Computed values

Crystal & Space group & System & Theory & Result & expt. \\
\hline
Hf$_3$NiPtZr$_3$ & R3 & - & r2SCAN meta-GGA & crystal density 11.32 g/cc; ⟨d$_{NN}$⟩ 2.748 Å; a-axis length 7.614 Å; c lattice constant 9.315 Å; mean bond length between the Ni site and its 12 nearest neighbours 3.004 Å & - \\
Pd2AuIn & P42/mmc & - & r2SCAN meta-GGA & crystal density 12.95 g/cc; ⟨d$_{NN}$⟩ 2.785 Å; a-axis length 6.665 Å; c lattice constant 6.058 Å; mean bond length between the In site and its 14 nearest neighbours 2.976 Å & - \\
BrCl$_2$Cs$_3$ & P$\bar{3}$m1 & - & DFT (PBEsol) & crystal density 3.551 g/cc; ⟨d$_{NN}$⟩ 3.481 Å; a-axis length 4.945 Å; c lattice constant 12.14 Å; mean bond length between the Cs site and its 6 nearest neighbours 3.500 Å & - \\
Be$_3$Cd$_2$Se$_5$ & I$\bar{4}$m2 & - & HSE06 hybrid DFT & crystal density 5.044 g/cc; ⟨d$_{NN}$⟩ 2.339 Å; a-axis length 3.848 Å; c lattice constant 28.76 Å; mean bond length between the Se site and its 4 nearest neighbours 2.412 Å & - \\
Ge$_2$MoV$_2$ & P4/mbm & - & r2SCAN meta-GGA & crystal density 7.938 g/cc; ⟨d$_{NN}$⟩ 2.505 Å; a-axis length 6.588 Å; c lattice constant 3.307 Å; mean bond length between the V site and its 6 nearest neighbours 2.553 Å & - \\
C$_9$H$_6$AuClN$_3$PS$_3$ & P$\bar{1}$ & under an applied pressure of 6 GPa & HSE06+D3 & crystal density 3.190 g/cc; ⟨d$_{NN}$⟩ 1.336 Å; shortest C–neighbor distance in the first coordination shell 1.073 Å; maximum first-shell bond length around carbon 1.310 Å; volumetric strain -22.96 % & - \\
GdKSe2 & R-3m & - & DFT (PBEsol) & crystal density 5.118 g/cc; ⟨d$_{NN}$⟩ 2.982 Å; a-axis length 4.193 Å; c lattice constant 22.65 Å; mean bond length between the K site and its 6 nearest neighbours 3.277 Å & - \\
Mo2N & P-31m & - & r2SCAN meta-GGA & crystal density 9.350 g/cc; ⟨d$_{NN}$⟩ 2.068 Å; a-axis length 5.129 Å; c lattice constant 4.815 Å; mean bond length between the Mo site and its 3 nearest neighbours 2.090 Å & Mo2N (cubic, Fm-3m): density = 9.46 g/cm³ (298 K) \\
Ti2Nb2CN & P3m1 & - & r2SCAN meta-GGA & crystal density 6.382 g/cc; ⟨d$_{NN}$⟩ 2.138 Å; a-axis length 3.072 Å; c lattice constant 9.790 Å; mean bond length between the Ti site and its 3 nearest neighbours 2.117 Å & - \\
AlLa$_2$O$_6$Sc & I4/m & - & HSE06 hybrid DFT & crystal density 6.195 g/cc; ⟨d$_{NN}$⟩ 2.033 Å; a-axis length 5.514 Å; c lattice constant 7.859 Å; mean bond length between the Sc site and its 6 nearest neighbours 2.067 Å & - \\
CaAsF & Cmcm & - & r2SCAN meta-GGA & crystal density 4.073 g/cc; ⟨d$_{NN}$⟩ 2.341 Å; a-axis length 3.937 Å; lattice parameter b 13.28 Å; c lattice constant 4.181 Å; mean bond length between the Ca site and its 4 nearest neighbours 2.384 Å & - \\
Mg3TaS4 & Cmmm & - & r2SCAN meta-GGA & crystal density 4.694 g/cc; ⟨d$_{NN}$⟩ 2.554 Å; a-axis length 7.460 Å; lattice parameter b 10.38 Å; c lattice constant 3.492 Å; mean bond length between the S site and its 6 nearest neighbours 2.568 Å & - \\
In$_3$Sb$_2$Sc$_3$Se$_4$ & P$\bar{1}$ & - & r2SCAN meta-GGA & crystal density 5.474 g/cc; ⟨d$_{NN}$⟩ 2.765 Å; a-axis length 6.957 Å; lattice parameter b 7.154 Å; c lattice constant 7.424 Å; mean bond length between the Se site and its 6 nearest neighbours 2.985 Å & - \\
Pt$_2$S$_4$Te$_2$W & C2/m & - & r2SCAN meta-GGA & crystal density 7.711 g/cc; ⟨d$_{NN}$⟩ 2.461 Å; a-axis length 19.03 Å; lattice parameter b 3.556 Å; c lattice constant 6.154 Å; angle β between the conventional lattice vectors a and c 98.06 deg & - \\
As$_2$CaCu$_2$Mg & P$\bar{3}$m1 & - & r2SCAN meta-GGA & crystal density 5.222 g/cc; ⟨d$_{NN}$⟩ 2.573 Å; a-axis length 4.118 Å; c lattice constant 7.389 Å; mean bond length between the As site and its 3 nearest neighbours 2.395 Å & - \\
RhRuTi$_4$ & P4/mmm & - & r2SCAN meta-GGA & crystal density 7.181 g/cc; ⟨d$_{NN}$⟩ 2.663 Å; a-axis length 3.071 Å; c lattice constant 9.699 Å; mean bond length between the Ru site and its 8 nearest neighbours 2.648 Å & - \\